Calculated properties

formula  symmetry  method  remark  energy of formation [eV per atom]  expt.
Ge1 S2  #122  DFT (LDA)  doubtful: it includes the strain energy of another functional's geometry  -0.40  Ge1 S2 (phase not stated): formation enthalpy -125.4 kJ/mol (298 K)
Au4 Ca3 Li4 Y1  #8  DFT-r2SCAN  -  -0.56  -
Ga1 Ru1 Y1  #187  RPA@r2SCAN  -  -0.50  -
As2 P1 Sc6 Se3  #12  PET-OMat-S (machine-learned potential)  -  -1.55  -
P1 Sc2 Se1  #194  DFT-r2SCAN  -  -1.88  -
P6 Si1 Sn5  #8  HSE06+D3(BJ)  doubtful: it includes the strain energy of another functional's geometry  0.04  -
Fe3 Mn4 Ni1  #42  DFT-PBEsol  -  -0.03  -
Fr1 In1 Se2  #166  DFT-HSE06  -  -0.87  -
Cs2AgRhH6  P-3m1  LAK  -  -0.33  -
Al1 O4 Ta1  #12  optB86b-vdW  doubtful: it includes the strain energy of another functional's geometry  -3.15  -
Al2Ga3N4P  Imm2  DFT-r2SCAN  -  -0.79  -
Ge3 Mo1 Si1 Ti1  #5  DFT-HSE06  -  -0.31  -
Ge1 Li2 Si1 Sr2  #99  MACE-MPA-0 (machine-learned potential)  -  -0.34  -
Cl6 Mg1 V2  #12  DFT (LDA)  not the ground state; doubtful: it includes the strain energy of another functional's geometry  -1.48  -
Al1 Hf1 In1 Zr1  #99  PET-OMat-S (machine-learned potential)  -  -0.33  -
Ba2 O3 Sr1  #63  DFT-r2SCAN  -  -2.78  -